{"compound": "amorphous 80HfO2-20BaO (mol%)", "method": "r2SCAN+rVV10", "remark": "a learned potential made the glass", "density [g/cc]": 8.402, "Young's modulus E [GPa]": 114, "average coordination number of the cations": 6.56, "mean nearest-neighbour bond distance [Å]": 2.275, "formation energy relative to the pure elements [eV atom⁻¹]": -3.68}
{"compound": "a-Hf0.51Al0.27Zr0.17Si0.05O1.333N0.354", "method": "r2SCAN+rVV10", "remark": "a learned potential made the glass", "density [g/cc]": 7.327, "Young's modulus E [GPa]": 157, "average coordination number of the cations": 5.73, "mean nearest-neighbour bond distance [Å]": 2.056, "formation energy relative to the pure elements [eV atom⁻¹]": -3.10}
{"compound": "a-Hf0.8Zr0.2O0.8N0.8", "method": "r2SCAN+rVV10", "remark": "a learned potential made the glass", "density [g/cc]": 9.244, "Young's modulus E [GPa]": 158, "average coordination number of the cations": 5.95, "mean nearest-neighbour bond distance [Å]": 2.144, "formation energy relative to the pure elements [eV atom⁻¹]": -2.67}
{"compound": "a-Si0.73Al0.27O0.541N0.883", "method": "r2SCAN with HSE06's shift", "remark": "a learned potential made the glass", "theoretical band gap energy by the Tauc method [eV]": 4.71, "refractive index at a wavelength of 633 nm": 1.852}
{"compound": "amorphous 60Y2O3-25.6TiO2-14.4ZrO2 (mol%)", "method": "DFT (r2SCAN)", "remark": "a learned potential made the glass", "static relative permittivity ε_r": 22.1}
{"compound": "Co65B24P6Fe5 amorphous alloy", "method": "DFT (r2SCAN)", "remark": "a learned potential made the glass", "density [g/cc]": 7.911, "mean number of nearest neighbours": 11.9, "mean nearest-neighbour bond distance [Å]": 2.375, "formation energy relative to the pure elements [eV atom⁻¹]": -0.0559}
{"compound": "amorphous 66.7Ta2O5-21.7HfO2-11.7SiO2 (mol%)", "method": "r2SCAN with HSE06's shift", "remark": "a learned potential made the glass", "theoretical band gap energy by the Tauc method [eV]": 4.74, "refractive index at a wavelength of 633 nm": 2.068}
{"compound": "amorphous 69ZnO-25MgO-6SnO2 (mol%)", "method": "r2SCAN+rVV10", "remark": "a learned potential made the glass", "density [g/cc]": 5.043, "Young's modulus E [GPa]": 106, "average coordination number of the cations": 4.30, "mean nearest-neighbour bond distance [Å]": 1.992, "formation energy relative to the pure elements [eV atom⁻¹]": -1.87}
{"compound": "a-As24Ga6Ge6Se64", "method": "r2SCAN+D3", "remark": "a learned potential made the glass", "theoretical electronic band gap ignoring tail states [eV]": 1.77}
{"compound": "amorphous As5Se68Te27", "method": "r2SCAN+rVV10", "remark": "a learned potential made the glass", "density [g/cc]": 4.755, "Young's modulus E [GPa]": 14.6, "mean number of nearest neighbours": 2.14, "mean nearest-neighbour bond distance [Å]": 2.508, "formation energy relative to the pure elements [eV atom⁻¹]": 0.0862}
{"compound": "a-Si19Ge11Sb8Te62", "method": "DFT (r2SCAN)", "remark": "a learned potential made the glass", "static relative permittivity ε_r": 17.8}
{"compound": "a-Ge18As12Se45S25", "method": "DFT (r2SCAN)", "remark": "a learned potential made the glass", "static relative permittivity ε_r": 7.56}
{"compound": "amorphous 50HfO2-24SiO2-15BaO-11TiO2 (mol%)", "method": "r2SCAN+rVV10", "remark": "a learned potential made the glass", "density [g/cc]": 6.323, "Young's modulus E [GPa]": 92.8, "average coordination number of the cations": 5.77, "mean nearest-neighbour bond distance [Å]": 2.146, "formation energy relative to the pure elements [eV atom⁻¹]": -3.45}
{"compound": "amorphous 93HfO2-7BaO (mol%)", "method": "r2SCAN+rVV10", "remark": "a learned potential made the glass", "density [g/cc]": 9.220, "Young's modulus E [GPa]": 147, "average coordination number of the cations": 6.67, "mean nearest-neighbour bond distance [Å]": 2.188, "formation energy relative to the pure elements [eV atom⁻¹]": -3.72}
{"compound": "amorphous Al95Ti5 oxide", "method": "r2SCAN+rVV10", "remark": "a learned potential made the glass", "density [g/cc]": 3.204, "Young's modulus E [GPa]": 158, "average coordination number of the cations": 4.64, "mean nearest-neighbour bond distance [Å]": 1.815, "formation energy relative to the pure elements [eV atom⁻¹]": -3.23}
{"compound": "amorphous 29.9In2O3-45.5ZnO-24.7WO3 (mol%)", "method": "r2SCAN with HSE06's shift", "remark": "a learned potential made the glass", "theoretical band gap energy by the Tauc method [eV]": 3.15, "refractive index at a wavelength of 633 nm": 2.090}
{"compound": "amorphous 88HfO2-12TiO2 (mol%)", "method": "DFT (r2SCAN)", "remark": "a learned potential made the glass", "static relative permittivity ε_r": 21.4}
{"compound": "amorphous Y51Hf38Ta11 oxide", "method": "r2SCAN with HSE06's shift", "remark": "a learned potential made the glass", "theoretical band gap energy by the Tauc method [eV]": 5.34, "refractive index at a wavelength of 633 nm": 2.021}
{"compound": "amorphous 63.4TiO2-29WO3-7.5Nb2O5 (mol%)", "method": "r2SCAN with HSE06's shift", "remark": "a learned potential made the glass", "theoretical band gap energy by the Tauc method [eV]": 4.03, "refractive index at a wavelength of 633 nm": 2.196}
{"compound": "a-Sb35Ge17Se48", "method": "r2SCAN+rVV10", "remark": "a learned potential made the glass", "density [g/cc]": 5.134, "Young's modulus E [GPa]": 21.3, "mean number of nearest neighbours": 2.80, "mean nearest-neighbour bond distance [Å]": 2.611, "formation energy relative to the pure elements [eV atom⁻¹]": -0.109}
{"compound": "amorphous In19Si17Se64", "method": "r2SCAN with HSE06's shift", "remark": "a learned potential made the glass", "refractive index at a wavelength of 1550 nm": 2.359}
{"compound": "amorphous 81.7HfO2-18.3Ta2O5 (mol%)", "method": "DFT (r2SCAN)", "remark": "a learned potential made the glass", "static relative permittivity ε_r": 19.5}
{"compound": "amorphous 72In2O3-15Al2O3-13.1SnO2 (mol%)", "method": "DFT (r2SCAN)", "remark": "a learned potential made the glass", "static relative permittivity ε_r": 14.5}
{"compound": "amorphous 74.2SiO2-14.5B2O3-11.3La2O3 (mol%)", "method": "r2SCAN with HSE06's shift", "remark": "a learned potential made the glass", "refractive index at a wavelength of 633 nm": 1.583}